Computed values

La4C9 [R3c] by r²SCAN+rVV10 => density 5.47 g cm⁻³, cohesive energy 6.94 eV per atom
Al2CuLa3O9 [P-3c1] by r2SCAN => density 6.72 g cm⁻³, energy relative to the most stable decomposition products 35 meV atom⁻¹, cohesive energy 6.36 eV per atom